Computed values

| compound | space group | case | functional | result |
|---|---|---|---|---|
| Tm4N3S | R-3m | (01-15) surface | r²SCAN | surface energy 1.43 J m⁻² |
| Ca$_{3}$Al$_{2}$P$_{4}$ | C2/c | - | r²SCAN | magnetic moment per atom 0.00 μB/atom |